{"formula": "Fe2GeS2Se", "sg": "Pc", "case": "-1.6% uniaxial strain parallel to [001]", "xc": "GGA-PBEsol", "electron band mass [m₀]": 1.20}
{"formula": "Hf3SiO8", "sg": "Immm", "xc": "LDA", "electron band mass [m₀]": 0.80}
{"formula": "InBN2", "sg": "P3m1", "xc": "revPBE", "electron band mass [m₀]": 0.16}
{"formula": "Ba2YInSe5", "sg": "Cmc21", "xc": "GGA-PBEsol", "electron band mass [m₀]": 0.20}
{"formula": "MgZn3S2Se2", "sg": "P3m1", "xc": "GGA-PBEsol", "electron band mass [m₀]": 0.15}
{"formula": "AlPO4", "sg": "I-4", "case": "+2.4% uniaxial strain along [110]", "xc": "GLLB-SC", "electron band mass [m₀]": 0.61}
{"formula": "GaAlN2", "sg": "P3m1", "case": "+1.5% uniaxial strain parallel to [0001]", "xc": "GLLB-SC", "electron band mass [m₀]": 0.25}
{"formula": "cubic perovskite LaAlO3", "case": "+0.5% biaxial strain parallel to (001)", "xc": "PBE+D3(BJ)", "electron band mass [m₀]": 0.56}
{"formula": "W3MoS8", "sg": "Imm2", "case": "-2% biaxial strain parallel to (010)", "xc": "PBE+D3(BJ)", "remark": "doubtful", "electron band mass [m₀]": 0.48}
{"formula": "CsKMgSe2", "sg": "P-4m2", "xc": "r²SCAN", "electron band mass [m₀]": 0.32}
{"formula": "BeCd2S2Se", "sg": "P3m1", "xc": "GGA-PBEsol", "electron band mass [m₀]": 0.13}
{"formula": "BaZnF4", "sg": "Cmc21", "xc": "GGA-PBEsol", "electron band mass [m₀]": 0.52}
{"formula": "Li2TaNbO6", "sg": "R3", "case": "-1.2% uniaxial strain parallel to [11-20]", "xc": "GGA-PBEsol", "electron band mass [m₀]": 1.08}
{"formula": "Ta2O5", "sg": "Cm", "case": "+4.5% [100]/[010] shear strain", "xc": "GGA-PBEsol", "electron band mass [m₀]": 2.31}
{"formula": "Pb3Zr2SnO9", "sg": "Cm", "xc": "SCAN", "electron band mass [m₀]": 0.37}
{"formula": "SiGeAs2O", "sg": "P21", "xc": "rSCAN", "electron band mass [m₀]": 0.37}